First-principles data

Within r2SCAN meta-GGA, sulfur diffusing through bulk molybdenum (remark: this method missed its lab check) is found to have a migration barrier of the S interstitial or interstitialcy of 0.31 eV.